First-principles data

tetragonal CS2 (carbon disulphide) in P42/mnm, No. 136, 1.5 GPa by MGGAC (remark: doubtful) → hole mass (harmonic mean over directions) 0.845 m_e
monoclinic Sr2Zr3O8 in C2/m, No. 12 by DFT (PBEsol) → hole mass (harmonic mean over directions) 2.186 m_e, shear modulus (Hill average) 48.30 GPa, Young's modulus (Hill average) 127.0 GPa, Poisson's ratio (Hill average) 0.315, longitudinal speed of sound in a polycrystal 6.057 km/s
orthorhombic Ge2S3 in Pnma, No. 62 by rev-vdW-DF2 (remark: doubtful: the gap is so narrow that the bands may be inverted) → hole mass (harmonic mean over directions) 0.588 m_e
tetragonal BaLa2MgS5 in I4/mcm, No. 140, -2% [110] uniaxial strain by DFT (PBEsol) → hole mass (harmonic mean over directions) 0.691 m_e, energy relative to the unstrained cell 2.781 meV/atom, uniaxial stress, positive in tension -1.832 GPa
monoclinic Ba2Bi2O7 in C2/m, No. 12, (010)-plane biaxial strain: -3.6% by DFT (PBEsol) (remark: doubtful) → hole mass (harmonic mean over directions) 1.818 m_e
zinc-blende indium(III) phosphide in F-43m, No. 216 by GLLB-SC → hole mass (harmonic mean over directions) 0.175 m_e [measured: hole mass 0.6 m_e (zincblende)]
cubic NaCaAs in F-43m, No. 216 by DFT-LDA (remark: doubtful) → hole mass (harmonic mean over directions) 2.942 m_e
NaAgMnTe2 in Cm by r2SCAN meta-GGA → hole mass (harmonic mean over directions) 0.362 m_e, largest spin moment on one atom 4.352 μB
Pb3Sb2O8 in C2/m, +3% biaxial strain in the (001) plane, other dimensions held by DFT-LDA (remark: doubtful) → hole mass (harmonic mean over directions) 1.459 m_e
MgPb2SnTe3S in Pm by DFT (PBEsol) (remark: doubtful: the gap is so narrow that the bands may be inverted) → hole mass (harmonic mean over directions) 0.096 m_e
tetragonal YAgSe2 in P-421m, No. 113 by r2SCAN meta-GGA → hole mass (harmonic mean over directions) 0.556 m_e, shear modulus (Hill average) 28.23 GPa, Young's modulus (Hill average) 73.03 GPa, elastic constant C11 92.31 GPa, elastic constant C12 45.58 GPa
triclinic Mo2O2ICl7 in P1, No. 1, 1 GPa by HLE17 (remark: doubtful) → hole mass (harmonic mean over directions) 2.855 m_e
CsRbAgAs in P21/m by r2SCAN meta-GGA → hole mass (harmonic mean over directions) 1.690 m_e
monoclinic Sn3Pb4SeTe6 in C2/m, No. 12 by r2SCAN meta-GGA → hole mass (harmonic mean over directions) 0.094 m_e
monoclinic SnSe (tin monoselenide) in P21/m, No. 11 by r2SCAN+rVV10 → hole mass (harmonic mean over directions) 0.131 m_e [measured: SnSe (orthorhombic, Pnma): hole mass 0.15 m_e (density-of-states)]
triclinic GaSe2 in P1, No. 1, +0.8% [100] uniaxial strain by TASK (remark: doubtful) → hole mass (harmonic mean over directions) 1.036 m_e